DFT results

Crystal  Method  Density of states N(E) averaged over approximately EF ± 0.2 eV [states/eV per atom]
CeMg2Si2-type BaPd2As2  PBEsol+SOC  0.455